NiAs-type scandium monotelluride | r2SCAN+rVV10 | relative area of the {0001} form in the equilibrium morphology: 0.8 %
RhTe [P63/mmc] | r2SCAN+rVV10 (remark: with most of the surface rearranged) | relative area of the {0001} form in the equilibrium morphology: 0.0 %
K-Ni-In compound KNi2In9 [No. 191] | r2SCAN+rVV10 | relative area of the {0001} form in the equilibrium morphology: 4.7 %
potassium lanthanum telluride KLa2Te3 [No. 164] | r2SCAN+rVV10 | relative area of the {0001} form in the equilibrium morphology: 9.6 %
ZrTe [P-6m2] | r²SCAN (remark: with most of the surface rearranged) | relative area of the {0001} form in the equilibrium morphology: 1.6 %
thallium scandium nitride TlSc3N2 [No. 194] | r²SCAN | relative area of the {0001} form in the equilibrium morphology: 13.5 %